Simulation summary

| compound | symmetry | theory | remark | result |
|---|---|---|---|---|
| K3LaPu2Se6 (potassium lanthanum plutonium selenide) | No. 12 | r2SCAN+rVV10 | - | volume 31 Å³ per atom |
| Sn2ClF3 | No. 198 | r²SCAN | - | nearest neighbours (Sn–F) 2.12 Å; nearest neighbours (Sn–Cl) 3.14 Å |
| Sr3Rh2Pd2Sb4 (strontium rhodium palladium antimonide) | No. 164 | r2SCAN+rVV10 | - | interband ε2 (3 eV) 5.6; interband ε2 (5 eV) 5.9 |
| Pa2KO5F | No. 123 | r²SCAN | - | theoretical band gap 3.5 eV |
| Sc8O3N5 | No. 166 | r²SCAN | - | mean Bader basin volume (Sc) 8.9 Å³; mean Bader basin volume (O) 12.7 Å³; mean Bader basin volume (N) 13.9 Å³ |
| intermetallic Pd4Au5 | No. 71 | r²SCAN | - | states at the Fermi level per eV per atom of its element (Pd 4d) 0.62; states at the Fermi level per eV per atom of its element (Au 5d) 0.10 |
| pyrite-type rhodium disulfide | - | r²SCAN | metallic, and in good metals electrons carry most of the heat | bulk over shear modulus 2.83; longitudinal sound speed 5.80 km/s; transverse sound speed 2.84 km/s; mean sound speed 3.19 km/s; Debye temperature 379 K; minimum lattice thermal conductivity 1.0 W/(m K) |
| KAcAu2As2 | P-3m1 | HSE06 | - | theoretical band gap 0.0 eV |